grain boundary diffusion of Ga along the Σ5 (210)[001] symmetric tilt grain boundary in fcc Al
functional: RPBE
remark: the same calculation in r2SCAN missed its lab check
migration barrier of the pair of substitutional Ga and a vacancy on Al sites (along [001]): 0.34 eV
migration barrier of the pair of substitutional Ga and a vacancy on Al sites (along [1-20]): 0.40 eV
migration barrier of the Ga interstitial or interstitialcy (along [001]): 0.35 eV